{"formula": "Co2Ni2GeSi", "sg": "P4mm", "xc": "HISS", "remark": "doubtful", "mean atomic volume [Å³ per atom]": 12}
{"formula": "Mn3NP", "sg": "Cmcm", "case": "NM calculation", "xc": "r2SCAN", "electronic density of states near the Fermi level (within about 0.4 eV) [states/eV per atom]": 1.249, "total energy relative to the ferromagnetically initialized calculation [meV per Mn atom]": 635.9}
{"formula": "C14H4F6N4", "sg": "P-1", "xc": "r2SCAN+D3(BJ)", "bulk modulus B [GPa]": 12}
{"formula": "LaCN2F", "sg": "Cmcm", "xc": "PBEsol", "lattice parameter along the a axis [Å]": 3.832, "unit cell dimension b [Å]": 8.684, "lattice parameter c [Å]": 7.758, "volumetric mass density [g cm⁻³]": 5.093, "mean nearest-neighbour distance [Å]": 1.760}